DFT results

compound, space group, case, theory, remark, smallest-magnitude principal value of the ¹⁷O hyperfine tensor [MHz], ¹⁷O A-tensor eigenvalue of intermediate magnitude [MHz], largest-magnitude principal value of the ¹⁷O hyperfine tensor [MHz], A_iso^core(¹⁷O) [MHz]
α-quartz SiO2, P3221, "Zr on Si's site next to interstitial H, charge 0, spin 1/2, about C1 symmetry, nucleus: O with 2 Si at 1.61 to 1.62 Å, 3.47 Å from the atom with the most spin", HSE06, this charge is never the stable one, -45.3, -45.4, -51.6, 0.58